DFT results

rev-vdW-DF2//r2SCAN+rVV10 run on pristine (100) surface of TiN, reaction Ru(tmm)(CO)3 → Ru(tmm)(CO)2* + CO* (Ru(tmm)(CO)3 = tricarbonyl(trimethylenemethane)ruthenium) at a full inhibitor layer of phenol (bound by phenol → C6H5O* + ½ H2; 5.6 per nm²), 1.78 nm² surface unit cell (remark: not checked against measurements; a surface atom is drawn up, over an unknown barrier; from a constrained structure, not a true saddle) finished: apparent activation energy relative to the separated reactants = 5.71 eV, activation energy from the adsorbed state = 6.07 eV, ΔE_TS = E_TS(with inhibitor) − E_TS(without inhibitor), best site on each surface = 6.01 eV
r2SCAN+rVV10 run on amorphous Al₂O₃ surface with an OH density of 7.2 nm⁻², reaction O-H* + MoO2(acac)2 → O-MoO2(acac)* + Hacac (MoO2(acac)2 = bis(acetylacetonato)dioxomolybdenum) at a full inhibitor layer of (dimethylamino)trimethylsilane (bound by SiMe3(NMe2) + H* → SiC3H9* + C2H7N; 2.7 per nm²), less one molecule per cell,, 1.11 nm² surface unit cell (remark: not checked against measurements; one patch of a glass that a learned potential made; the slab has a lower form) finished: apparent activation energy relative to the separated reactants = -0.62 eV, E(adsorbed products) − E(separated reactants) = -1.54 eV, ΔE_rxn (separated reactants → separated products) = -0.77 eV
rev-vdW-DF2//r2SCAN+rVV10 run on clean Cu(100) surface, reaction Hf(NMe2)4 → Hf(NMe2)3* + NMe2* (Hf(NMe2)4 = tetrakis(dimethylamido)hafnium) at a full inhibitor layer of butanethiol (bound by BuSH → C4H9S* + ½ H2; 5.9 per nm²), 1.01 nm² surface unit cell (remark: not checked against measurements; a surface atom is drawn up, over an unknown barrier; from a constrained structure, not a true saddle; its electronic state is in doubt) finished: apparent activation energy relative to the separated reactants = 3.12 eV, activation energy from the adsorbed state = 3.73 eV
RPBE//r2SCAN+rVV10 run on disordered RuO₂ on Ru(0001) with an OH density of 3.8 nm⁻² (ruthenium native-oxide model), reaction O-H* + CoCp2 → O-Co(C5H5)* + CpH (CoCp2 = bis(cyclopentadienyl)cobalt), 1.57 nm² surface unit cell (remark: r2SCAN+rVV10 missed its lab check on barriers; its electronic state is in doubt; one patch of a glass that a learned potential made) finished: apparent activation energy relative to the separated reactants = 1.60 eV
r2SCAN+rVV10 run on hydroxyl-covered (1̄11) face of monoclinic-phase HfO₂ with 2.3 singly coordinated and 2.3 bridging OH species per nm², reaction MoF6 → MoF5* + F*, 1.31 nm² surface unit cell (remark: this method missed its lab check on barriers; a higher saddle may lie on the way; an unconfirmed saddle; other bonds change too) finished: apparent activation energy relative to the separated reactants = -1.75 eV
rev-vdW-DF2//r2SCAN+rVV10 run on amorphous TiO₂ (4.1 OH/nm²) after O-H* + RuCp2 → O-Ru(C₅H₅)* + CpH, reaction Ru(C5H5)* + H2 → RuH(C5H5)* + H* (with that H on an atom that held the fragment), 1.46 nm² surface unit cell (remark: not checked against measurements; a lower path may exist; one patch of a glass that a learned potential made) finished: apparent activation energy relative to the separated reactants = 0.69 eV
optB88-vdW//r2SCAN+rVV10 run on bare Ru(0001), reaction Ru(EtCp)(dmpd) → C14H19Ru* + H* (by C-H scission; Ru(EtCp)(dmpd) = (2,4-dimethylpentadienyl)(ethylcyclopentadienyl)ruthenium) at a full inhibitor layer of ethanol (bound by EtOH → C2H5O* + ½ H2; 5.7 per nm²), 1.57 nm² cell (remark: not checked against measurements; an unconfirmed saddle; the inhibitors move aside, over an unknown barrier) finished: apparent activation energy relative to the separated reactants = 1.13 eV, activation energy from the adsorbed state = 1.90 eV, ΔE_TS = E_TS(with inhibitor) − E_TS(without inhibitor), best site on each surface = 2.18 eV
rev-vdW-DF2//r2SCAN+rVV10 run on AlN(0001), with NH2 on three in four of the top Al atoms and NH3 on the rest, carrying the product of Ru(PhEt)(Et-chd) → Ru(PhEt)* + Et-chd, reaction Ru(PhEt)* + H2 → Ru(H2)* + PhEt (with the co-reactant's H-H bond parted), 1.00 nm² surface unit cell (remark: not checked against measurements; a higher saddle may lie on the way; a lower path may exist; the polar slab has an unscreened field; the precursor's own reaction is doubtful) finished: apparent activation energy relative to the separated reactants = 0.81 eV